First-principles data

[HSE06 on r²SCAN geometries] Ge [Fd-3m], shear displacement of 1/6[11-2] across the (111) slip plane, glide-set plane (remark: not checked against measurements; the cell has little or no gap): unstable stacking-fault energy, relaxed only along the normal = 1721 mJ/m², γ-surface energy at the full slip vector, atoms relaxed only perpendicular to the slip plane = 61.2 mJ/m²
[PBEsol on r²SCAN geometries] PtAl₂ [Fm-3m], glide by [100] on the (001) slip plane, d = 1.48 Å between the atomic planes on either side of the cut (remark: not checked against measurements): unstable stacking-fault energy, relaxed only along the normal = 1262 mJ/m²